With DFT-r2SCAN, we obtain for Mn₆CaGe₆ (space group P6/mmm) a states at the Fermi level per eV per atom of its element (Ca 3d) of 0.36, a states at the Fermi level per eV per atom of its element (Mn 3d) of 0.61, a states at the Fermi level per eV per atom of its element (Ge 4s) of 0.010 and a states at the Fermi level per eV per atom of its element (Ge 4p) of 0.11. Calculations on Pt14AgSb (space group Cmmm) with DFT-r2SCAN yield a states at the Fermi level per eV per atom of its element (Pt 5d) of 0.94, a states at the Fermi level per eV per atom of its element (Ag 4d) of 0.11, a states at the Fermi level per eV per atom of its element (Sb 5s) of 0.087 and a states at the Fermi level per eV per atom of its element (Sb 5p) of 0.18.